Computed values

| Crystal | Symmetry | System | Functional | Remark | Result |
|---|---|---|---|---|---|
| cubic Y₂O₃ | Ia-3 | Sb substituting for Y (Sb(Y)), Y sublattice position coordinated by 6 O atoms, mean separation 2.28 Å, total spin magnetization 1 μB (charge state -3), 0 μB (charge state -4) | DFT-HSE06 | it has rearranged away from the named sites; one charge is never the lowest (negative U); the same atoms are lower as another defect | mass-weighted displacement ΔQ between the charge states (-3/-4) 3.16 amu^½ Å; largest displacement of an atom between the charge states (-3/-4) 0.23 Å |
| zinc-blende GaAs | F-43m | W on Ga's site, net spin 2 μB at charge +1 and 1 μB at charge 0 | HISS | the spin is unsure | mass-weighted displacement ΔQ between the charge states (+1/0) 1.08 amu^½ Å; largest displacement of an atom between the charge states (+1/0) 0.04 Å |
| 2H-AlN | - | Os substituting for Al (Os(Al)), M_tot = 2 μ_B at q = +3, M_tot = 1 μ_B at q = +2 | HISS | - | mass-weighted displacement ΔQ between the charge states (+3/+2) 1.91 amu^½ Å; largest displacement of an atom between the charge states (+3/+2) 0.11 Å |
| diamond cubic Si | Fd-3m | Bi on Si's site next to Bi on Si's site, net spin 1 μB at charge +1 and 0 μB at charge 0 | DFT-r2SCAN | one charge is never the lowest (negative U); it has rearranged away from the named sites; the pair isn't bound at some charges | mass-weighted displacement ΔQ between the charge states (+1/0) 13.40 amu^½ Å; largest displacement of an atom between the charge states (+1/0) 0.75 Å |
| ZnGaInO₄ | P2/m | vacancy–Zn defect pair (V(Ga)–Zn(Ga)), cation-ordered cell, M = 3 μB at charge +1, M = 2 μB at charge 0, metastable structure in charge state +1 | DD-r²SCAN | the same atoms are lower as another defect | mass-weighted displacement ΔQ between the charge states (+1/0) 3.93 amu^½ Å; largest displacement of an atom between the charge states (+1/0) 0.30 Å |
| Ga_Si defect near the interface of Si₃N₄ with the polar faces of GaN | - | Si₃N₄/GaN interface #1 (Ga-polar, (0001)), 5.6 Å on the amorphous Si₃N₄ side, bonded to 4 N | DFT-HSE06 | one site in one model; a metastable level; includes a wider rearrangement of the stack; involves a charge at which the stack's own anions bond to each other; its depth differs with its charge; this method missed its lab check; includes rebonding | mass-weighted displacement ΔQ between the charge states (+1/0) 24.5 amu^½ Å |
| alpha-quartz SiO₂ | P3₂21 | Zr–Zr defect pair (Zr(Si)–Zr(Si)), M_tot = 1 μ_B at q = +1, M_tot = 0 μ_B at q = 0 | DFT-HSE06 | it has rearranged away from the named sites; the pair isn't bound at some charges | mass-weighted displacement ΔQ between the charge states (+1/0) 8.05 amu^½ Å; largest displacement of an atom between the charge states (+1/0) 0.62 Å |
| cubic Sc₂O₃ | Ia-3 | N substituting for O (N(O)), M_tot = 1 μ_B at q = 0, M_tot = 0 μ_B at q = -1 | DD-r²SCAN | - | mass-weighted displacement ΔQ between the charge states (0/-1) 1.67 amu^½ Å; largest displacement of an atom between the charge states (0/-1) 0.12 Å |
| wurtzite GaN | - | Zn–Li defect pair (Zn(Ga)–Li(Ga)), M_tot = 2 μ_B at q = +1, M_tot = 1 μ_B at q = 0 | HISS | - | mass-weighted displacement ΔQ between the charge states (+1/0) 2.22 amu^½ Å; largest displacement of an atom between the charge states (+1/0) 0.14 Å |
| rutile SnO2 | P42/mnm | Hg on Sn's site, net spin 1 μB at charge -1 and 0 μB at charge -2 | HISS | - | mass-weighted displacement ΔQ between the charge states (-1/-2) 1.75 amu^½ Å; largest displacement of an atom between the charge states (-1/-2) 0.14 Å |
| monoclinic HfO2 | P21/c | interstitial W, net spin 0 μB at charge +4 and 1 μB at charge +3 | HISS | the spin is unsure; an unsure charge correction | mass-weighted displacement ΔQ between the charge states (+4/+3) 2.32 amu^½ Å; largest displacement of an atom between the charge states (+4/+3) 0.13 Å |
| monoclinic ZrO₂ | - | Pt substituting for Zr (Pt(Zr)), spin magnetic moments of 1 and 0 μB in charge states -3 and -4, respectively, metastable in charge state -4 | DD-r²SCAN | one charge is never the lowest (negative U); it has rearranged away from the named sites | mass-weighted displacement ΔQ between the charge states (-3/-4) 5.68 amu^½ Å; largest displacement of an atom between the charge states (-3/-4) 0.35 Å |
| interstitial H near the interface of pseudomorphic Al0.5Ga0.5N on GaN(0001) | - | 6.3 Å into the Al0.5Ga0.5N from interface 1, the Ga face, (0001), of GaN against Al0.5Ga0.5N, bonded to 1 Ga + 1 N at charge +1, bonded to 2 Al + 1 Ga at charge -1 | DFT-HSE06 | one site in one model; its depth differs with its charge; this method missed its lab check; includes rebonding | mass-weighted displacement ΔQ between the charge states (+1/-1) 7.5 amu^½ Å |
| Si2N2O | Cmc21 | O on N's site, net spin 0 μB at charge -1 and 1 μB at charge -2, in a metastable form at charge -2 | DD-r²SCAN | one charge is never the lowest (negative U) | mass-weighted displacement ΔQ between the charge states (-1/-2) 3.64 amu^½ Å; largest displacement of an atom between the charge states (-1/-2) 0.41 Å |
| 4H-SiC | P6₃mc | vanadium substituting for Si neighboring As substituting for Si, on a hexagonal Si lattice site and a quasi-cubic Si lattice site, respectively, total spin moment 1 μB in the +1 charge state and 2 μB in the 0 charge state | DFT-HSE06 | - | mass-weighted displacement ΔQ between the charge states (+1/0) 0.65 amu^½ Å; largest displacement of an atom between the charge states (+1/0) 0.07 Å |
| interstitial carbon near the interfaces of SiO₂ with the two polar faces of 4H-SiC (model 3) | - | 4.9 Å into the amorphous SiO₂ from interface 1, the Si face, (0001), of 4H-SiC against SiO₂, bonded to 1 O + 1 Si at charge +2, bonded to 1 O + 2 Si at charge -1 | DFT-HSE06 | one site in one model; includes a wider rearrangement of the stack; the defect moves or rebonds away from this site; not converged with the cell's size; its depth differs with its charge; this method missed its lab check; includes rebonding | mass-weighted displacement ΔQ between the charge states (+2/0) 11.2 amu^½ Å |
| MgO | Fm-3m | Hg substituting for Mg (Hg(Mg)), M_tot = 0 μ_B at q = 0, M_tot = 1 μ_B at q = -1 | DFT-r2SCAN | - | mass-weighted displacement ΔQ between the charge states (0/-1) 1.19 amu^½ Å; largest displacement of an atom between the charge states (0/-1) 0.09 Å |
| rhombohedral AlLaO₃ | - | Ni substituting for Al (Ni(Al)), M_tot = 0 μ_B at q = +1, M_tot = 1 μ_B at q = 0 | DFT-HSE06 | - | mass-weighted displacement ΔQ between the charge states (+1/0) 2.29 amu^½ Å; largest displacement of an atom between the charge states (+1/0) 0.16 Å |
| C | Fd-3m | Zr on C's site, net spin 0 μB at charge 0 and 1 μB at charge -1 | DFT-HSE06 | - | mass-weighted displacement ΔQ between the charge states (0/-1) 4.53 amu^½ Å; largest displacement of an atom between the charge states (0/-1) 0.44 Å |
| bromellite (BeO) | - | F substituting for O (F(O)), M_tot = 1 μ_B at q = 0, M_tot = 0 μ_B at q = -1 | DD-r²SCAN | one charge is never the lowest (negative U) | mass-weighted displacement ΔQ between the charge states (0/-1) 3.15 amu^½ Å; largest displacement of an atom between the charge states (0/-1) 0.55 Å |
| interstitial hydrogen near the GeO₂/Ge(111) heterointerface | - | on the a-GeO₂ side, 2.2 Å from interface 1, bonds to O: 1 at charge +1, 1 at charge -1 | DFT-HSE06 | one site in one model; includes a wider rearrangement of the stack; the H stays a proton, with its electrons on the stack's own atoms; this method missed its lab check; includes rebonding | mass-weighted displacement ΔQ between the charge states (+1/-1) 28.3 amu^½ Å |
| zinc-blende ZnTe | - | Sc substituting for Zn (Sc(Zn)), M_tot = 0 μ_B at q = +1, M_tot = 1 μ_B at q = 0 | DD-r²SCAN | - | mass-weighted displacement ΔQ between the charge states (+1/0) 2.12 amu^½ Å; largest displacement of an atom between the charge states (+1/0) 0.06 Å |
| beta-Si₃N₄ | - | H–vacancy defect pair (Hᵢ–V(N)), 3-fold Si-coordinated N site, mean distance 1.74 Å, total magnetic moment 1 μB for q = -1 and 0 μB for q = -2, metastable configuration for q = -1 | DFT-HSE06 | one charge is never the lowest (negative U) | mass-weighted displacement ΔQ between the charge states (-1/-2) 1.68 amu^½ Å; largest displacement of an atom between the charge states (-1/-2) 0.23 Å |